DFT results

When NiPdIn₂ [P4/mmm, No. 123] is calculated with DFT-r2SCAN, the minimum optical phonon frequency ω_min at the Γ point (imaginary modes negative) is 48.05 cm⁻¹.

We ran DFT-PBEsol on CuRb₃I₂ [Immm, No. 71] (same cell size and shape as Rb₃AuI₂) and found that its minimum optical phonon frequency ω_min at the Γ point (imaginary modes negative) is 33.70 cm⁻¹.